amorphous InGaZnO4 (quenching rate = 270 K/ps) with one O atom replaced by Cl (charge +1, as a chloride ion, with Cl bonded to Ga at 2.25 Å, Zn at 2.42 Å, Zn at 2.77 Å) was studied in r2SCAN meta-GGA (remark: a learned potential made the glass), where its ω_max of the defect (harmonic, host fixed) equals 293 cm-1 and its Bader effective charge of that Cl equals -0.64 e.
Interstitial H complexed with O-site C in alpha-quartz silicon dioxide (defect charge -1, C1 point symmetry) was studied in PBEsol at r2SCAN's lattice, where its length of the defect's C-H bond equals 1.097 Å.
Within r2SCAN+rVV10, the etch step (*Si)2(*SiH)Si(CH3) + HF(g) → (*Si)2SiF(CH3) + *SiH2 (HF breaking the Si-Si dimer bond) on hydrogen-passivated Si(100)-2×1 surface with one hydrogen atom on each dimer atom (lateral cell size: 1.18 nm²) (remark: not checked against measurements) is found to have a pre-reaction adsorption energy (negative = favorable) of -0.20 eV and a product energy relative to the separated reactants of -1.20 eV.
the reaction MoO2I2(g) + 2 SiH4(g) → Mo(s) + 2 SiO(g) + 4 H2(g) + 2 I(g) was studied in ωB97M-V with measured sublimation enthalpies (remark: this method missed its lab check), where its ΔH(298 K) of reaction equals 3.40 eV.
O-site N in o-hafnium dioxide (Pca21) (charge 0, spin 1/2, on the O site with 3 Hf at a mean 2.10 Å, about C1 symmetry, nucleus: O with 3 Hf at 2.03 to 2.14 Å, 2.81 Å from the atom with the most spin) was studied in HSE06 hybrid DFT (remark: the electron may be partly the host's own), where its Np↑ − Np↓ in the atom's PAW sphere equals 0.019 electrons.
Within TASK, the H interstitial at the a-SiO2/a-InGaZnO4 interface, structural model 2 (on the a-InGaZnO4 side, 5.1 Å from interface 2, bonds: 1 O at charge +1, 1 Ga at charge -1) (remark: one site in one model; one charge is only metastable; the same calculation in HSE06 missed its lab check) is found to have an E(+1/-1) − EV, with EV of amorphous InGaZnO4 of 2.98 eV.
A Ga atom (bonded to 3 C, and to O of the surface) of intact adsorbed GaMe3 on hydroxylated α-Al2O3(0001) slab carrying 15.3 bridging OH groups per square nanometer of surface (adsorbed at an areal density of 0.73/nm²) was studied in r2SCAN ΔSCF on r2SCAN+rVV10 geometries (remark: its lab check passed, but had no case like this; its calibration, in a metal, may not carry over), where its binding energy Eb of the gallium 2p3/2 level with respect to the vacuum level of the surface without adsorbates (calibrated to one measured line) equals 1120.93 eV.
The reaction Ta(NMe2)5 → Ta(NMe2)4* + NMe2* (Ta(NMe2)5 = pentakis(dimethylamido)tantalum) at a full inhibitor layer of butanethiol (bound by BuSH → C4H9S* + ½ H2; 5.7 per nm²), less one molecule per cell, on bare Ru(0001) surface (A = 1.57 nm², P = 10 Pa) was studied in transition-state theory on rev-vdW-DF2//r2SCAN+rVV10 (remark: not checked against measurements; from a constrained structure, not a true saddle; with estimated vibrations), where its log10 of the rate constant from the adsorbed state in s⁻¹ at 250 °C equals -54.1.
Within RPBE//rev-vdW-DF2, the reaction Hf(N(CH3)2)2(NH)* → Hf(N(CH3)2)(NH)* + N(CH3)2* on Hf/N-terminated HfN(100) (remark: this method puts whole depositions too far uphill; the program warned about an electronic state) is found to have an energy of reaction with all species adsorbed separately of 0.12 eV.
Bis(cyclopentadienyl)ruthenium adsorbed on a full inhibitor layer of bis(dimethylamino)dimethylsilane (bound by SiMe2(NMe2)2 → SiC4H12N* + C2H6N*; 1.1 per nm²), less one molecule per cell, on clean TiN(100) surface (1.78 nm² periodic slab model) was studied in rev-vdW-DF2//r2SCAN+rVV10 (remark: not checked against measurements), where its energy of molecular adsorption, with negative values meaning bound equals -0.69 eV.
Within r2SCAN (VASP), B on Al's site at the intrinsic stacking fault on (111) in AlN (F-43m) (charge 0) (remark: not checked against measurements) is found to have an E_seg at the site nearest the fault plane, negative for binding of -0.074 eV.
An F atom (bonded to Si of the surface) of reacted hexafluorobutadiene (split into C4F5 (on N) and F (on Si)) on amorphous Si3N4 surface with 4.3 NH2 and 4.3 NH groups per nm² (adsorbed at an areal density of 0.86/nm²) was studied in PBEsol ΔSCF on r2SCAN+rVV10 geometries (remark: not checked against measurements; one small patch, and a learned potential made the glass; the surface is metastable, as it has a lower form; other products may be lower), where its ΔEb(F 1s) relative to the C-bound F site in an isolated C4F6 molecule (1.31 Å from its non-H neighbor) equals -5.12 eV.
The reaction Mo(cht)(CO)3 → C10H7MoO3* + H* (by C-H scission; Mo(cht)(CO)3 = tricarbonyl(cycloheptatriene)molybdenum) at a full inhibitor layer of bis(dimethylamino)dimethylsilane (bound by SiMe2(NMe2)2 → SiC4H12N* + C2H6N*; 1.3 per nm²), less one molecule per cell, on bare W(110) (1.48 nm² cell, gas at 10 Pa) was studied in transition-state theory on rev-vdW-DF2//r2SCAN+rVV10 (remark: not checked against measurements; assumes that the H is carried off; with estimated vibrations), where its log10(net TOF / s⁻¹) at 150 °C, without competing reactions equals 4.2, its log10(net TOF / s⁻¹) at 250 °C, without competing reactions equals 4.1 and its log10(net TOF / s⁻¹) at 350 °C, without competing reactions equals 4.1.
SiCl2I* ⟶ SiClI* + Cl* at the Ni-terminated (100) facet of δ-phase Ni2Si (lattice constants b < a < c) was studied in r2SCAN+rVV10//rev-vdW-DF2 (remark: not checked against measurements; a bond is so stretched that an adsorbate may be little more than its pieces; an adsorbate has partly split), where its energy of reaction with all species adsorbed separately equals -0.37 eV.
NH3(ads) on Cu(111) (periodic surface cell of 0.9 square nanometres) was studied in rev-vdW-DF2 (remark: at best metastable in rev-vdW-DF2), where its mean energy of adsorption per adsorbed species at 5.5 nm⁻² (more negative = stronger binding, zero = unbound) equals -0.37 eV.
wurtzite AlN with Y on 16.7% of the cation sites ((0001) film at -2% biaxial strain, one quasi-random Al40Y8N48 cell, lowest unconstrained path found for polarization reversal in 48 formula units) was studied in HSE06 on r2SCAN+rVV10 geometries, where its calculated energy band gap (at the transition state) equals 4.17 eV.
Interstitial Na in rutile germanium oxide was studied in HSE06 hybrid DFT (remark: a lower state may be missing; this method missed its lab check), where its maximum stable charge state, q_max equals 1 e and its lowest stable charge state equals 0.00 e.
the aqueous conversion of [Mg(SO4)(H2O)5] (octahedral, singlet, ligand bound by 1 sulfuryl O) to [Mg(SO4)(H2O)4] (trigonal bipyramidal, singlet, ligand bound by 1 sulfuryl O) (balanced by liquid water; ligand, in any protonation state: sulfate) was studied in PBE0-D3(BJ)/SMD//B3LYP-D4 with no outer waters (remark: not checked against measurements), where its standard Gibbs free energy change at 25 °C equals 14.7 kJ mol⁻¹.
Cl loss from cyclic CH(SiCl2)CHCHCHCH* to cyclic CH(SiCl)CHCHCHCH* and adsorbed Cl on Si-terminated Mo3Si(110) was studied in harmonic transition-state theory on RPBE//rev-vdW-DF2, where its log10 kf(200 °C) in s⁻¹ equals 6.7, its log10 kf(300 °C) in s⁻¹ equals 7.8, its log10 kf(400 °C) in s⁻¹ equals 8.5 and its base-10 logarithm of the per-site reverse rate constant in s⁻¹ at 300 °C and unit coverages equals 10.3.
the oxidative addition reaction RhCl(CO)2 + H2 → RhH2Cl(CO)2 in the gas phase was studied in ωB97M-V//ωB97X-D3(BJ) (remark: this method missed its lab check on transition metals' reaction enthalpies; a species has a lower, rearranged form), where its ΔH of reaction at 298 K equals -38.5 kJ mol⁻¹, its molar Gibbs energy change on reaction at 100 °C and a pressure of 1 bar equals 6.1 kJ mol⁻¹, its molar Gibbs energy change on reaction at 200 °C and a pressure of 1 bar equals 18.5 kJ mol⁻¹, its molar Gibbs energy change on reaction at 300 °C and a pressure of 1 bar equals 30.9 kJ mol⁻¹ and its molar Gibbs energy change on reaction at 400 °C and a pressure of 1 bar equals 43.3 kJ mol⁻¹.
Within r2SCAN meta-GGA, CuS2 (Pa-3) (r2SCAN structure) is found to have a G/A (ballistic) across (001) of 0.544 ×10¹⁵ S/m², a G/A (ballistic) across (110) of 0.579 ×10¹⁵ S/m² and a G/A (ballistic) across (111) of 0.608 ×10¹⁵ S/m².